formula  symmetry  case  functional  remark  result
YIrO4  P2_1/c  substitutional S impurity at the O site (S_O) (site 1 of 4), 1 in every 32 substituted  r2SCAN meta-GGA  -  unit-cell parameter a 7.639 Å; length of lattice vector b 5.366 Å; cell length c 7.334 Å; average nearest-neighbor distance at the 3-coordinate dopant site 2.549 Å; volume change per atom 2.193 %
Cu2ZnGaTe4  I-42m  Co substituting for Cu, 1 in 8  r2SCAN meta-GGA  -  unit-cell parameter a 5.969 Å; cell length c 12.15 Å; average nearest-neighbor distance at the 4-coordinate dopant site 2.577 Å; volume change per atom 0.388 %
Li2CaHfF8  I-4  substitutional Cl impurity at the F site (Cl_F) (next to 1 Hf and 1 Li), 1 in every 32 substituted  HSE06 hybrid DFT  -  unit-cell parameter a 5.170 Å; cell length c 10.59 Å; average nearest-neighbor distance at the 2-coordinate dopant site 2.388 Å; volume change per atom 2.546 %
Sc3AlN2  P6_3/mmc  substitutional B impurity at the N site (B_N), 1 in every 16 substituted  r2SCAN meta-GGA  -  unit-cell parameter a 3.213 Å; cell length c 19.80 Å; average nearest-neighbor distance at the 6-coordinate dopant site 2.290 Å; volume change per atom 1.526 %
TiCoGe  P31m  substitutional Pd impurity at the Ge site (Pd_Ge) (next to 3 Co and 6 Ti), 1 in every 9 substituted  r2SCAN meta-GGA  -  unit-cell parameter a 6.443 Å; cell length c 3.445 Å; average nearest-neighbor distance at the 9-coordinate dopant site 2.585 Å
ZrTiTe4  P2/m  substitutional Fe impurity at the Ti site (Fe_Ti), 1 in every 4 substituted  r2SCAN+rVV10  -  unit-cell parameter a 6.620 Å; length of lattice vector b 3.910 Å; cell length c 6.739 Å; average nearest-neighbor distance at the 6-coordinate dopant site 2.792 Å; volume change per atom -0.029 %
rocksalt tantalum monocarbide  -  substitutional Cd impurity at the Ta site (Cd_Ta), 1 in every 27 substituted  r2SCAN meta-GGA  -  unit-cell parameter a 4.474 Å; average nearest-neighbor distance at the 6-coordinate dopant site 2.334 Å; volume change per atom 0.775 %
Ta5W2CN6  P3m1  Ti substituting for W (site 2 of 2), 16.7% Ti  r2SCAN meta-GGA  -  unit-cell parameter a 2.934 Å; cell length c 20.01 Å; average nearest-neighbor distance at the 6-coordinate dopant site 2.182 Å; volume change per atom -0.383 %
TiCrN2  P-3m1  substitutional vanadium impurity at the Cr site (site 2 of 2), 1 in every 12 substituted  r2SCAN meta-GGA  not the ground state; doubtful  unit-cell parameter a 2.980 Å; cell length c 14.44 Å; average nearest-neighbor distance at the 6-coordinate dopant site 2.143 Å; volume change per atom -0.157 %
orthorhombic barium silicide  -  substitutional Ti impurity at the Si site (Ti_Si) (site 2 of 3), 1 in every 16 substituted  r2SCAN meta-GGA  -  unit-cell parameter a 8.985 Å; length of lattice vector b 6.842 Å; cell length c 11.55 Å; average nearest-neighbor distance at the 3-coordinate dopant site 2.648 Å; volume change per atom 0.182 %
SnSi3C2Ge2  Pm  -  r2SCAN meta-GGA  -  unit-cell parameter a 6.281 Å; length of lattice vector b 3.603 Å; cell length c 12.00 Å
K4Zn2PbSn  Amm2  -  DFT (PBEsol)  -  unit-cell parameter a 6.288 Å; length of lattice vector b 10.83 Å; cell length c 8.181 Å; calculated density 3.654 g/cm^3; mean distance to the closest neighbouring atom 3.138 Å; average distance from Zn to its 2 nearest neighbors 2.624 Å
IrAl3  P6_3/mmc  substitutional Co impurity at the Al site (Co_Al) (11-fold site), with 4.17% cobalt  r2SCAN meta-GGA  -  unit-cell parameter a 4.236 Å; cell length c 7.798 Å; average nearest-neighbor distance at the 11-coordinate dopant site 2.635 Å; volume change per atom -0.930 %
beta-mercuric sulfide  F-43m  substitutional Cl impurity at the S site (Cl_S), with 6.25% chlorine  r2SCAN meta-GGA  -  unit-cell parameter a 5.966 Å; average nearest-neighbor distance at the 4-coordinate dopant site 2.904 Å; volume change per atom 1.912 %
Cu2CdGeS3Te  Cm  substitutional P impurity at the S site (P_S) (site 1 of 2), 1 in every 12 substituted  r2SCAN meta-GGA  -  unit-cell parameter a 8.060 Å; length of lattice vector b 7.935 Å; cell length c 6.706 Å; average nearest-neighbor distance at the 4-coordinate dopant site 2.304 Å; volume change per atom 0.083 %
Sr2AgGa  P2_1/m  substitutional Na impurity at the Sr site (Na_Sr) (next to 4 Ag and 3 Ga), 1 in every 16 substituted  r2SCAN meta-GGA  -  unit-cell parameter a 6.128 Å; length of lattice vector b 4.639 Å; cell length c 9.143 Å; average nearest-neighbor distance at the 7-coordinate dopant site 3.401 Å; volume change per atom -0.593 %
MgZnO2  P6_3mc  -  r2SCAN meta-GGA  -  unit-cell parameter a 3.237 Å; cell length c 10.42 Å
cryolite-type sodium hexafluoroscandate  -  substitutional Cl impurity at the F site (Cl_F) (site 1 of 3), 1 in every 24 substituted  HSE06 hybrid DFT  -  unit-cell parameter a 5.726 Å; length of lattice vector b 5.886 Å; cell length c 9.913 Å; average nearest-neighbor distance at the 3-coordinate dopant site 2.541 Å; volume change per atom 3.332 %
PdNiGe2  P2_1/m  -  r2SCAN meta-GGA  -  unit-cell parameter a 5.542 Å; length of lattice vector b 3.517 Å; cell length c 6.052 Å; calculated density 8.737 g/cm^3; mean distance to the closest neighbouring atom 2.393 Å; lattice angle β of the conventional cell 90.22 degrees
Ta2VMoC2  P3m1  substitutional Mn impurity at the vanadium site (Mn_V), 1 in every 4 substituted  r2SCAN meta-GGA  -  unit-cell parameter a 3.049 Å; cell length c 9.411 Å; average nearest-neighbor distance at the 3-coordinate dopant site 2.003 Å; volume change per atom -0.895 %
Bi2Fe4SO8  Pm  pair in the far arrangement  r2SCAN meta-GGA  not the ground state  unit-cell parameter a 8.543 Å; length of lattice vector b 6.179 Å; cell length c 8.450 Å; shortest S···S pair distance d_min 4.744 Å
In2AlP2Sb  Cm  -  r2SCAN meta-GGA  doubtful: a label or description may not fit the structure that was computed  unit-cell parameter a 7.349 Å; cell length c 4.244 Å
Sn3GeO5  P2_1  -  HSE06 hybrid DFT  -  unit-cell parameter a 5.430 Å; length of lattice vector b 10.12 Å; cell length c 5.521 Å
CdGaNO  Pca21  Hg substituting for Ga, 1 in 8  r2SCAN meta-GGA  -  unit-cell parameter a 5.825 Å; length of lattice vector b 6.956 Å; cell length c 5.462 Å; average nearest-neighbor distance at the 4-coordinate dopant site 2.242 Å; volume change per atom 3.075 %